First-principles data

GaAl3As4 [Amm2], +2.4% biaxial strain in the (100) plane, other dimensions held | PET-MAD-S 1.6 (machine-learned potential) (remark: without LO-TO splitting) | highest zone-center phonon: 363 cm-1
ordered Sc0.5Al0.5N [R-3m, rhombohedral] | PBEsol | elastic constant C33: 525.9 GPa | elastic constant C44: 156.9 GPa